## Na2S in P6_3/mmc
PET-OMAD-S (machine-learned potential) results
energy relative to the Fm-3m structure: 85.05 meV/atom

## ZrS2 in I4_1/amd
PBE+D2 results
remark: doubtful: it includes the strain energy of another functional's geometry
energy relative to the Fm-3m structure: -188.3 meV/atom

## Pb2ZrNbO6 in P4mm
SevenNet-l3i5 (machine-learned potential) results
energy relative to the Fm-3m structure: -2.57 meV/atom

## Cu2Te in C2/c
SevenNet-l3i5 (machine-learned potential) results
energy relative to the Fm-3m structure: 10.42 meV/atom